Simulation summary

Formula, Case, Functional, Remark, Vertical +2→+1 CTL above the VBM of o-HfO₂ [eV], Reorganisation energy released in charge state +1 after vertical charge transition from +2 [eV], Vertical +1→+2 CTL above the VBM of o-HfO₂ [eV], Reorganisation energy released in charge state +2 after vertical charge transition from +1 [eV], Configuration coordinate displacement ΔQ for the +2/+1 transition [amu^½ Å]
an O vacancy near the interface of orthorhombic HfO2(100) on amorphous SiO2, "4.5 Å into the orthorhombic HfO2 from interface 2, at a site bonded to 3 Hf", HSE06, one site in one model; this method missed its lab check, 4.88, 1.34, 2.26, 1.29, 4.4